Calculated properties

compound	symmetry	case	method	remark	result
amorphous In-Ga-Zn oxide (In:Ga:Zn = 3:1:2)	-	O atom (bonded to 4 In at 2.11 to 2.36 Å), defect-free, quenched sample 6	LAK on r²SCAN geometries	such values missed their lab check; a learned potential made the glass	C_Q(¹⁷O) 1.38 MHz
the reaction Cu(P(CH3)3)(acac)* → Cu(acac)* + P(CH3)3* on Al-terminated θ-CuAl2(001)	-	acac: acetylacetonate	harmonic transition-state theory on rev-vdW-DF2	this method missed its lab check on barriers; the surface itself rearranges; the barrier may be far too high, as the path may not begin at the reactant's lowest pose	log₁₀(k_−1/s⁻¹), reverse step, per site with θ = 1 for each reacting adsorbate, T = 300 °C 7.5
V_O with added S near the a-Al₂O₃/a-InGa₃Zn₂O₈ interface	-	0.7 Å into the a-Al₂O₃ from interface 1	r2SCAN meta-GGA	one site in one model; the glass itself may hold the carrier; includes a wider rearrangement of the stack; an unsure charge correction; its depth differs with its charge; the same calculation in HSE06 missed its lab check	(+3/+2) charge transition level above the VBM of amorphous InGa₃Zn₂O₈ 0.40 eV
Si	Fd-3m	ordered alloy with Zn on 1 of 16 Si sites, neutral Si15Zn cell of symmetry F-43m, in shear on (111) along [11-2], other stresses relaxed	r2SCAN meta-GGA	-	d_min(Si–Zn) at peak stress (neighbor pairs of the unstrained lattice) 2.39 angstrom; longest Si-Zn distance at maximum stress among pairs that are neighbours in the undeformed lattice 2.48 angstrom; shortest Si–Si bond length at peak stress among bonds present in the unstrained crystal 2.28 angstrom; maximum Si-Si distance at maximum stress among pairs that are neighbors at zero strain 2.44 angstrom